First-principles data

revPBE predicts that OsZr (Pm$\bar{3}$m, No. 221) has a formation energy of -0.6 eV/atom.